Calculated properties

ordered GaP₀.₅As₀.₅ (P4̄m2), cell parameters taken from Al₂PAs
functional: LDA
modulus of rigidity (Hill average): 50.39 GPa
VRH-averaged elastic modulus E: 124.4 GPa
elastic tensor component C11: 154.2 GPa
elastic tensor component C12: 25.79 GPa
elastic tensor component C13: 54.13 GPa

hexagonal tungsten carbide, +1.5% isotropic strain within the (0001) plane
functional: PBE
mean density of states in a window of roughly ±0.2 eV centred on EF: 0.159 states/eV per atom
mean carrier speed at the Fermi energy: 4.955 10⁵ m/s
E_strain: 12.35 meV/atom
mean in-plane normal stress in the tension-positive convention: 12.16 GPa

HfNbCN (R3m), +3% axial strain in the [11̄00] direction
functional: WC
calculated energy band gap: 0.00 eV

intermetallic Fe₂Co₃Ni (Cm), +0.75% isotropic strain within the (100) plane
functional: EAM (force field)
mean atomic volume: 11.4 A^3/atom